Computed values

PdHg$_4$ [Im-3m, no. 229] (non-spin-polarized) was studied in r2SCAN+rVV10, where its shear modulus of elasticity equals 31 GPa and its elastic modulus equals 80 GPa.
Mn$_2$Co$_3$NiSi$_2$ [P4$_2$/mcm, no. 132] was studied in r²SCAN, where its density ρ equals 7.52 g/cm^3, its E$_{compound}$ − E$_{competing}$ phases equals 0 meV per atom, its cohesive energy equals 4.82 eV atom⁻¹ and its D(E$_F$) equals 0.24 per eV per atom.